transition-state theory on optB88-vdW//r2SCAN+rVV10 gives the reaction [C2HN3]H* + RuO4 → [C2HN3]ORuO2(OH)* at a full inhibitor layer of 1,2,4-triazole (bound by triazole + OH* → C2H2N3* + H2O; 3.4 per nm²) on non-crystalline SiO2 with 4.1 surface OH groups per square nanometer (lateral cell area 1.45 nm², under 10 Pa of gas) (remark: not checked against measurements; one patch of a glass that a learned potential made; the slab has a lower form; with estimated vibrations) a log10 of the net turnover frequency in s⁻¹ at 150 °C, neglecting competing reactions of -6.8, a log10 of the net turnover frequency in s⁻¹ at 250 °C, neglecting competing reactions of -5.4 and a log10 of the net turnover frequency in s⁻¹ at 350 °C, neglecting competing reactions of -4.5.